DFT results

DFT-PBEsol run on ordered AlAs0.5Sb0.5 [R3m] finished: theoretical energy band gap = 0.56 eV
DFT-PBE run on O4SiZr [F-43m] finished: a-axis lattice constant = 8.293 Å
DFT-PBE run on beta-N4Sn3, (0001)-oriented surface, 8.7 Å thick film finished: E_vac − EF = 5.72 eV
DFT-PBEsol run on Ga9Nb2Zr [C2/m] finished: N(E) within ~0.4 eV of EF = 0.226 states/eV per atom